Calculated properties

An O atom (bonded to 2 In, 1 Ga and 1 Zn; 2.75 Å from the defect) at an O vacancy holding two H (charge 0; as two H on metals; the missing O was bonded to 2 Ga and 1 Zn; nearest metals Ga at 1.9 Å, Zn at 2.1 Å, Ga at 2.5 Å, Ga at 3.1 Å and Zn at 3.4 Å) in amorphous InGaZnO4 (a-InGaZnO4) was studied in r²SCAN (remark: such values missed their lab check; a learned potential made the glass), where its NQCC C_Q for ¹⁷O equals -2.57 MHz and its EFG asymmetry parameter η equals 0.53.